formula	space group	system	functional	remark	configurational energy relative to the ordered Immm structure containing 48% unlike pairs [meV atom⁻¹]
lead tin telluride Pb5Sn2Te7	#71	Immm order with 43% unlike pairs	r²SCAN	-	-0.063
Nb7C2N5	#71	Immm order with 29% unlike pairs	optPBE-vdW	doubtful: it includes the strain energy of another functional's geometry	9.288